{"formula": "MgY2Pd3Al4", "sg": "P-4m2", "case": "Cu atom occupying a Pd lattice site (8-fold site), sublattice concentration 1/12", "xc": "hybrid DFT (HSE06)", "density of states within about 0.4 eV of the Fermi energy [states/eV per atom]": 0.476}